Computed values

Q: What does r2SCAN give for ScNbN2 [R-3m]?
A: The D$_{calc}$ is 6.32 g/cm^3, the energy relative to the most stable decomposition products is 139 meV per atom, the cohesive energy is 6.74 eV/atom and the electronic density of states at the Fermi level N(E$_F$) is 0.36 per eV per atom.